Q: What does ωB97M(2) with measured sublimation enthalpies give for the reaction 2 MoO2Cl2(g) + SiH(CH3)3(g) → Mo(s) + MoOCl2(g) + SiCl2(g) + 3 CO(g) + 5 H2(g) (remark: the same calculation in ωB97M-V missed its lab check)?
A: The reaction enthalpy at 298 K is 7.06 eV.

Task: estimate the harmonic transition-state theory on rev-vdW-DF2 result for the reaction Hhfac* → hfac* + H* on Rh(211) (Hhfac: hexafluoroacetylacetone (enol), hfac: hexafluoroacetylacetonate) (remark: this method missed its lab check on barriers).
Answer: log10 of the forward rate constant in s⁻¹ (200 °C) 5.7, log10 of the forward rate constant in s⁻¹ (300 °C) 7.1, log10 of the forward rate constant in s⁻¹ (400 °C) 8.0, log10 of the backward rate constant in s⁻¹ (300 °C, per site at unit coverages) 4.4 and log10 of the reaction probability per collision from the gas (300 °C) 0.0

Q: What does r2SCAN on HSE06 geometries give for a C-vacancy complex (CSi–VSi) in diamond cubic silicon (space group Fd-3m) (charge +1, spin 1/2, about C3v symmetry, nucleus: Si with 4 Si at 2.35 to 2.36 Å, 4.06 Å from the atom with the most spin, mean of 3 alike) (remark: sensitive to the k-mesh; the isotropic part lacks core polarization)?
A: The isotropic ²⁹Si hyperfine coupling a is 4.21 MHz and the axial ²⁹Si hyperfine coupling b (A∥ = a + 2b) is -0.59 MHz.

Task: estimate the r²SCAN result for Mn on Al's site in wurtzite AlN (space group P63mc) (neutral, 4 unpaired electrons).
Answer: distance from Mn to N (the nearest N) 1.92 Å, stretching force constant between Mn and N (the nearest N) 9.6 eV/Å², distance from Mn to N (the 2nd to 4th nearest N) 1.98 Å and stretching force constant between Mn and N (the 2nd to 4th nearest N) 6.4 eV/Å²

Task: estimate the HSE06-D3(BJ) on r2SCAN+rVV10 geometries result for a parallel bilayer of BN midway between Ab Bc and Ab Ca stacking (biaxial strain ε = -2%, site order: bottom to top, uppercase = anion) (remark: not checked against measurements; sensitive to the layer spacing, which this method didn't relax).
Answer: energy relative to Ab Bc stacking 3.29 meV per unit cell

Q: What does HSE06 ΔSCF on r2SCAN+rVV10 geometries give for a surface Hf atom (bonded to 6 O, and to O of the adsorbate; 1.8 Å below the adsorbate-free surface's top heavy atom; one of 2 alike) beside reacted CO2 (turned into CHO3 (with OH from the slab, on Hf)) on (-111)-oriented monoclinic HfO2 after surface hydroxylation (2.3 × 10¹⁴ terminal and 2.3 × 10¹⁴ bridging OH groups/cm²) (adsorbed at an areal density of 0.76/nm²) (remark: its lab check passed, but had no case like this; other products may be lower; less sure for a transition metal in a compound)?
A: The core-level Hf 4f7/2 binding-energy shift (relative to the substrate's own line) is 0.13 eV.

Task: estimate the optB88-vdW//r2SCAN+rVV10 result for the reaction O-H* + RuO4 → O-RuO3(OH)* on SiOCH, modeled as methylated amorphous SiO2 with 2.8 Si-CH3 and 1.4 OH per nm² (1.45 nm² supercell) (remark: r2SCAN+rVV10 missed its lab check on barriers; one patch of a glass that a learned potential made; the slab may have a lower form).
Answer: transition-state energy (relative to the separated reactants) 0.69 eV

Q: What does ωB97M-V/SMD//B3LYP-D4 with 12 explicit outer waters and a learned potential's vibrations give for the aqueous conversion of [AlF5(H2O)]²⁻ (octahedral, singlet) to [AlF5]²⁻ (trigonal bipyramidal, singlet) (water gained or lost referenced to the liquid) (remark: not checked against measurements; unsure by about 10 kJ/mol)?
A: The standard Gibbs energy change at 25 °C is 6.0 kJ/mol.

Q: What does r2SCAN+rVV10 give for a free-standing (001) film of 6 cation layers cut from polar orthorhombic (Pca21) ZrO2 (polar axis c, with 4 H2O taken up on each face and 1 × (H⁺ taken off on the positive face and H⁺ added on the negative face) per 27 Å² cell) (remark: not checked against measurements; some molecules are loosely bound and turn easily; sensitive to the arrangement of H)?
A: The vacuum level at the polarization's positive face minus that at its negative face is -0.23 eV.

Task: estimate the ωB97M-V//ωB97X-D3(BJ) result for the gas-phase dissociation HfCp(NH2)3⁺ → HfCp(NH2)2 + NH2⁺ (remark: not checked against measurements).
Answer: dissociation energy at 0 K 7.61 eV

Q: What does r²SCAN give for a Ga atom (bonded to 4 O; 3.51 Å from the defect) at an O vacancy holding two H (charge +2; as one H on metal and a hydroxyl; the missing O was bonded to 1 In and 2 Ga; nearest metals In at 1.8 Å, Ga at 1.8 Å, Ga at 2.7 Å, Ga at 2.9 Å and Ga at 3.5 Å) in amorphous indium gallium oxide with an atomic In:Ga ratio of 3:1 (remark: such values missed their lab check; a learned potential made the glass)?
A: The quadrupole coupling C_Q of ⁷¹Ga is -14.9 MHz and the field-gradient asymmetry η is 0.27.

Task: estimate the r²SCAN result for the H interstitial (H_{i}) in zinc-blende SiGe (an ordered alloy, charge -1, atom: Si with 1 H at 1.61 Å and 4 Ge at 2.38 to 2.63 Å, 1.6 Å from the defect).
Answer: Bader charge of Si (ground state) 0.86 e and change in the Bader charge of Si (from the perfect crystal) 0.51 e

Q: What does PBEsol + non-self-consistent spin-orbit coupling on rescaled r2SCAN geometries give for a free-standing 1.2 nm diameter [110] nanowire of AlPt (space group P2_13) (54 atoms per unit cell, composition Al27Pt27, T = 300 K, transport along the wire axis) (remark: not checked against measurements)?
A: The ballistic conductance is 3.24 G₀, the ballistic conductance per cross-sectional area is 0.222 ×10¹⁵ S/m², the ratio to the bulk's ballistic conductance per area is 1.11 and the ratio to the bulk's conductivity (at the same constant relaxation time) is 0.453.

Task: estimate the r²SCAN result for t-phase Hf0.5Zr0.5O2 (space group P42/nmc) with 6.25 cation% Ti (0% biaxial strain relative to the polar phase's (001) plane, lowest-energy orientation for this phase, one Hf15Zr15Ti2O64 SQS cell) (remark: the same calculation in r2SCAN+rVV10 missed its lab check).
Answer: energy relative to the polar Pca21 film 38.5 meV per formula unit

Task: estimate the r2SCAN+rVV10 result for the reaction Si-O + H2O → Si-OH + H-O of one molecule with one Si-O bond in borosilicate glass with an atomic ratio B:Si = 4:15 (modeled as Si30B8O72) (at one 1.63 Å bond picked for a low transition state and for a low product, with the attacked Si bonded to 4 O, and the leaving O to 1 B and 1 Si at an angle of 137° to the bond, before the molecule comes) (remark: the glass is a bond-switching model).
Answer: Bader charge of the attacked Si 3.27 e and Bader charge of the leaving O -1.62 e

Q: What does r2SCAN+rVV10 give for a neutral Si atom on Ga's site in clean (110)-oriented GaAs surface (1.35 nm² surface cell)?
A: The mean length of the Si atom's bonds to the host (in the top atomic layer) is 2.37 Å, the mean length of the Si atom's bonds to the host (in the second atomic layer) is 2.39 Å, the mean length of the Si atom's bonds to the host (in the third atomic layer) is 2.39 Å, the mean length of the Si atom's bonds to the host (in the fourth atomic layer) is 2.39 Å and the mean length of the Si atom's bonds to the host (in the sixth atomic layer) is 2.40 Å.